Compound & Space group & Case & Functional & Remark & Result \\
\hline
CuCo8Zr3 & R3m & - & r2SCAN+SOC & - & magnetic anisotropy constant 0.39 MJ/m³; magnetic anisotropy energy 0.049 meV per magnetic atom; magnetic anisotropy field 1.4 T; magnetic hardness parameter 1.01; bound on the energy product 97 kJ/m³ \\
RhRu2V5 & I4/mmm & - & r2SCAN+SOC & - & orbital moments (spins along c, Ru) 0.014 μB; orbital moments (spins along c, Rh) 0.004 μB; orbital moments (spins along a, Ru) 0.014 μB; orbital moments (spins along a, Rh) 0.006 μB \\
monolayer BiI3 stacked on monolayer In2Se3-down & - & - & r2SCAN+rVV10 & - & interface dipole -0.025 eV \\
ordered Hf0.25Ti0.75O2 & P-1 & Nb_Hf, at the chemical potential limit most favorable to the defect & r2SCAN with HSE06 band edges & further charges may be stable & formation energy with Fermi level in mid gap -1.45 eV \\